compound; symmetry; case; method; remark; result; lab value
ReSeTe₃W; Pm, #6; -; PET-OMAD-S (machine-learned potential); doubtful: it includes the strain energy of another functional's geometry; energy of formation -0.09 eV/atom; -
tin monosulfide (SnS); -; freestanding sheet; PBE; -; electron affinity 3.15 eV; -
rutile TiO2; P42/mnm; -1.5% biaxial strain in the (001) plane; GFN1-xTB (tight binding); -; mean electron mass 1.10 m_e; unstrained TiO2 (anatase, I41/amd): electron mass 1 m_e (approximate)
BiSSbTe₂; R3m, #160; -; PBE+D3(BJ); -; lowest optical phonon at the zone centre (negative if imaginary) 42.79 cm⁻¹; -
MnP-type PtGe; Pnma; -1% uniaxial strain along [010]; PET-OMAD-S (machine-learned potential); -; "energy relative to the unstrained cell 0.469 meV/atom; uniaxial stress, positive in tension -0.900 GPa"; -
PbSi3; P-4m2; -; PBEsol; -; density of states within about 0.2 eV of the Fermi level 0.069 states/eV per atom; -
simple cubic Bi; Pm-3m; -; PBEsol; -; "density of states within about 0.2 eV of the Fermi level 0.550 states/eV per atom; mean Fermi velocity 16.98 10⁵ m/s"; -
carbon dioxide (CO₂); Fd-3m, #227; -; PBE; -; "density 2.286 g/cm³; mean distance to the nearest neighbour 1.374 Å; lattice constant a 6.347 Å; mean distance from the C site to its 4 nearest neighbours 1.374 Å"; CO2 (solid, Pa-3): density 1.54 g/cm³ (194.7 K, initial density of shock-experiment sample)
Ag₃Sn₂Zn₃; Pm, #6; +0.5% isotropic strain within the (010) plane; MACE-MPA-0 (machine-learned potential); -; volume 19.7 Å³/atom; -
Ba₂O₆SbTa; P4/mmm, #123; -; PW91; doubtful: it includes the strain energy of another functional's geometry; energy of formation -2.53 eV/atom; -
TiCO4; Cmmm; on the lattice of TiSiO4; PBEsol; -; density of states within about 0.2 eV of the Fermi level 0.111 states/eV per atom; -
CaMn₃O₁₂V₄; Cm, #8; -; PBE+U; -; volume 10.7 Å³/atom; -
LiMnO₄Rh; Imma, #74; +1% [100] uniaxial strain; PBE+U; -; net moment 0.43 μB/atom; -
rutile SnO2; P42/mnm; +2% biaxial strain in the (001) plane; SCAN; -; "energy relative to the unstrained cell 9.022 meV/atom; mean in-plane stress, positive in tension 6.124 GPa"; -
AlAuFeMn; F-43m, #216; -; revPBE; -; "mean Fermi velocity 4.895 10⁵ m/s; largest spin moment on one atom 3.115 μB"; -
O₆PbSrTiZr; Pmm2, #25; -3% [001] uniaxial strain; PBE; -; "longest distance from Zr to its first shell of neighbours 2.151 Å; mean transverse strain 0.698 %"; -